Q: What does HSE06 hybrid DFT give for the Si5CGe4(010) surface (No. 8) (7.5-Å-thick slab) (remark: doubtful)?
A: The electron affinity is 4.32 eV.

Task: estimate the r2SCAN+D3(BJ)-ATM result for the Cd5S3SeTe(010) surface (No. 44) (6.4-Å-thick slab).
Answer: electron affinity 3.98 eV

Q: What does r2SCAN meta-GGA give for the (010) surface of Pb2Sn2SeTe3 (C2/m) (8.9 Å film)?
A: The electron affinity is 3.74 eV.

Task: estimate the HSE12s result for the pyrite-type SnN2(001) surface (10.2-Å-thick slab).
Answer: electron affinity 3.34 eV

Q: What does SG4 give for the Cs2SrSn2Se4(010) surface (No. 12) (6.3-Å-thick slab) (remark: doubtful: the cells may differ in a second way, such as a distortion that only some of them made, so their differences needn't come from the stated change)?
A: The electron affinity is 2.52 eV.

Q: What does r2SCAN+D3(BJ) give for a sheet of RhTeBr (P21/m) (1 layer)?
A: The electron affinity is 5.51 eV.

Q: What does DFT-LDA give for a (110) film of Al2SbBi (about 9 Å thick)?
A: The electron affinity is 4.28 eV.

Q: What does HISS give for the (110) surface of Na4GaI5 (C2/m) (8.6 Å film)?
A: The electron affinity is 2.07 eV.